Computed values

r²SCAN+rVV10 gives (tert-butylimido)tris(dimethylamido)tantalum adsorbed on a full inhibitor layer of aniline (bound by aniline → C6H6N* + ½ H2; 2.0 per nm²), less one molecule per cell, on clean W(110) surface (A = 1.48 nm² per cell) a shortest distance from the molecule's Ta to the surface's W of 3.11 Å, a shortest distance from the molecule's N to the surface's W of 2.28 Å, a height of the precursor's Ta above the undisturbed layer's top heavy atom of 0.7 Å and a net Bader charge of the adsorbed molecule of -0.36 e.